First-principles data

## KAcSeTe (R3m)
PBEsol results
hole mass (harmonic mean over directions): 0.521 m_e
shear modulus (Hill average): 16.27 GPa
Young's modulus (Hill average): 40.84 GPa
elastic constant C11: 57.02 GPa
elastic constant C12: 17.83 GPa